DFT results

Q: What does DFT (r2SCAN) give for a substitutional P impurity at the Se site (P_Se) in 2H-WSe2 (2H polytype, at the measured lattice, charge 0, C3v symmetry, atom: the defect's P, with 3 W as neighbours)?
A: The on-site force constant along the stiffest axis (all other atoms fixed) is 13.5 eV/Å², the on-site IFC (intermediate axis, other atoms fixed) is 13.3 eV/Å² and the smallest eigenvalue of the on-site force-constant matrix with all other atoms held fixed is 12.9 eV/Å².